Simulation summary

Ag3In2GaO6 (C2/m) was studied in HSE06, where its max. Γ phonon freq. (computed cell) equals 636.3 cm-1 and its alloy formation enthalpy from the R-3m parent compounds AgInO2 and AgGaO2 equals 13.93 meV per atom.
Sn5SiP6 (Cm) was studied in r2SCAN+rVV10, where its max. Γ phonon freq. (computed cell) equals 436.2 cm-1 and its alloy formation enthalpy from the R3m parent compounds SnP and SiP equals 18.35 meV per atom.